First-principles data

PET-OMat-S (machine-learned potential) run on Au1 In1 Mn1 (space group I4mm) finished: Voigt–Reuss–Hill shear modulus = 19.49 GPa, Young's modulus (Voigt–Reuss–Hill average) = 53.70 GPa, stiffness matrix element C11 = 94.03 GPa, stiffness matrix element C12 = 60.38 GPa, stiffness matrix element C13 = 65.31 GPa, stiffness matrix element C33 = 88.16 GPa
HSE06+D3 run on InBrI2 (space group P-1), at 4 GPa finished: a = 7.103 Å, unit-cell edge length b = 6.663 Å, c-axis length = 6.996 Å, crystal density = 5.755 g/cm³, mean NN distance = 2.630 Å, average In-site bond length (4 nearest neighbors) = 2.694 Å
EV93 run on Au2 Ge1 S2 Se2 Sr1 (space group P2₁2₁2), P21212 chemical order, 54% hetero-pairs (remark: doubtful: the cells may differ in a second way, such as a distortion that only some of them made, so their differences needn't come from the stated change) finished: calculated energy gap = 1.63 eV
r2SCAN-L run on N7 Ti5 V1 Zr1 (space group R3m) (remark: doubtful: it includes the strain energy of another functional's geometry) finished: formation energy from the elements = -1.74 eV atom⁻¹
r2SCAN+SOC run on Al2 Mn1 (space group P4/mmm), at the lattice parameters of MnGa₂ finished: average DOS within approximately ±0.2 eV of the Fermi level = 0.440 states/eV per atom, maximum spin magnetic moment on a single atom = 2.243 μ_B, maximum on-site orbital magnetic moment (absolute value) = 0.004 μ_B
r²SCAN run on Al1 Cr1 N2 Zr4 (space group P6̄m2) (remark: doubtful) finished: formation energy from the elements = -0.87 eV atom⁻¹
GGA-PBEsol run on Ir1 Mo2 Pt5 (space group Amm2), biaxially strained by -2% in the (001) plane finished: calculated energy gap = 0.00 eV
r²SCAN run on Ag3 Cu1 La1 Si2 (space group Amm2) finished: calculated energy gap = 0.00 eV
r2SCAN+D3(BJ) run on GaAlSe2 (space group P-6m2) finished: bulk modulus B = 31 GPa
r²SCAN run on bismuth antimonate (space group I4₁/amd), at the lattice parameters of BiVO₄ finished: mean NN distance = 1.924 Å, average Sb-site bond length (4 nearest neighbors) = 1.851 Å
HSE run on Ge2SeTe (space group Cm), -1.5% biaxial strain in the (001) plane (remark: doubtful: two programs disagree under PBEsol) finished: minimum first-shell distance around Se = 2.639 Å, longest Se–neighbour distance in the first coordination sphere = 3.146 Å
r²SCAN run on Ir1 Mg1 Sc2 (space group P4/mmm), biaxially strained by +1% in the (110) plane finished: strain perpendicular to the (110) plane = -0.997 %
HSE run on O2 Sb1 Ti3 (space group P3̄m1) finished: V/N = 12.6 Å^3/atom
optB88-vdW run on Cu3NiSe2S2 (space group Cmm2) finished: V/N = 19.1 Å^3/atom
PBE0 run on ScAg2AsS4 (space group P2/m) finished: calculated energy gap = 1.46 eV
LDA+SOC run on L12 NbCo3 (space group Pm-3m), -0.8% uniaxial strain along [001] finished: calculated energy gap = 0.00 eV
HSE run on Ag3 F7 Hf1 (space group Cm), uniaxial [100] strain of -1.2% finished: calculated lowest direct bandgap = 3.442 eV
GGA-PBEsol run on Ag5Te2Se (space group C2/c), -1.2% biaxial strain in the (001) plane finished: V/N = 24.3 Å^3/atom
rVV10 run on Ge2 S1 Se1 (space group R3m) finished: V/N = 24.6 Å^3/atom
HSE06+BSE run on calcium zirconate (space group Amm2), at the lattice parameters of PbZrO₃ finished: median optical excitation energy = 7.347 eV
GGA-PBEsol run on Al2 B3 Ga2 P7 (space group R3m) finished: formation energy from the elements = -0.22 eV atom⁻¹
CHGNet 0.3.0 (machine-learned potential) run on Ba5 Bi4 (space group Cmce), 1 GPa finished: V/N = 43.1 Å^3/atom
PET-OMAD-S (machine-learned potential) run on Ir1 Mo3 Pt1 Ru1 (space group Amm2), 16 GPa finished: V/N = 13.8 Å^3/atom
PET-OMat-S (machine-learned potential) run on Ag2 Au1 Sn1 (space group P3m1) finished: lowest optical phonon frequency at Γ (imaginary shown as negative) = 38.74 cm⁻¹
OFR2 run on C7H7ClO4 (space group P-1) (remark: doubtful) finished: effective mass of electrons = 7.01 m_e
r²SCAN run on Nb2 Pd1 (space group P4/nmm) finished: formation energy from the elements = -0.24 eV atom⁻¹
DFT-LDA run on Ru2 Ta1 (space group P6₄22), 6 GPa finished: average DOS within approximately ±0.2 eV of the Fermi level = 1.181 states/eV per atom
rVV10 run on Cl10 H6 Pb4 Si4 (space group P1̄), 3 GPa finished: calculated lowest direct bandgap = 1.407 eV
GGA-PBEsol run on ZrWCr4 (space group Pmma) finished: crystal density = 9.826 g/cm³, mean NN distance = 2.537 Å, a = 4.845 Å, unit-cell edge length b = 4.889 Å, c-axis length = 6.892 Å, average Zr-site bond length (16 nearest neighbors) = 2.906 Å
HSE run on Cu6 Pb1 Se8 W1 (space group F4̄3m) finished: calculated energy gap = 0.15 eV
SevenNet-l3i5 (machine-learned potential) run on Hg2 Mg1 Te6 Zn3 (space group P3m1), biaxially strained by -3.6% in the (101̄0) plane finished: E_strain = 15.89 meV per atom, average of the two in-plane principal stresses (tension taken as positive) = -2.132 GPa
r²SCAN run on Ca1 O5 Pb4 (space group I4/m) finished: stiffness matrix element C13 = 44.37 GPa, stiffness matrix element C33 = 118.1 GPa, stiffness matrix element C44 = 35.15 GPa, Hill-averaged Poisson ratio = 0.269, longitudinal wave velocity of the polycrystalline aggregate = 3.066 km s⁻¹, speed of sound (shear waves, polycrystal) = 1.725 km s⁻¹